Calculated properties

## Ga6Te3SeS2, sheet
DFT (r2SCAN) results
remark: doubtful: the cell and its end members may not have kept one structure
enthalpy of mixing from the two-dimensional end members Ga$_{2}$TeSe and Ga$_{2}$TeS of the same structure type: -1.842 meV atom⁻¹